DFT results

- substitutional P on the Ge/Si site at the C49-TiSi₂(010)/Si₀.₅Ge₀.₅(001) interface, 2D concentration of 1.62×10¹⁴ atoms per cm²: r²SCAN (remark: the reference site may not be converged; an idealized interface; this method failed its lab check) E(solute at interface) − E(solute in bulk Si₀.₅Ge₀.₅) -1.77 eV, dopant segregation energy, C49-TiSi₂ bulk to interface -1.08 eV, difference in impurity formation energy, bulk C49-TiSi₂ minus bulk Si₀.₅Ge₀.₅ -0.70 eV
- B in place of Si at the interface of NiSi(001) on Si(001), 1.12×10¹⁴ per cm²: r²SCAN (remark: another sort of site lies lower; the contact is strongly strained; an idealized interface; this method failed its lab check) segregation energy relative to bulk silicon -0.75 eV, E(solute at interface) − E(solute in bulk NiSi) -1.38 eV, impurity energy in bulk NiSi relative to bulk silicon 0.63 eV
- B_Ge or B_Si at the Ge/Si₀.₂₅Ge₀.₇₅(001) heterointerface, 2D concentration of 0.79×10¹⁴ atoms per cm²: r²SCAN (remark: the alloy is an ordered stand-in) E(solute at interface) − E(solute in bulk Si₀.₂₅Ge₀.₇₅) -0.10 eV, segregation energy relative to bulk germanium 0.02 eV
- substitutional Ge on the Al or Ga site at the AlAs/GaAs(001) heterointerface, 2D concentration of 1.56×10¹⁴ atoms per cm²: HSE06 E(solute at interface) − E(solute in bulk GaAs) -0.03 eV, E(solute at interface) − E(solute in bulk AlAs) 0.00 eV, energy of partitioning from GaAs into AlAs -0.03 eV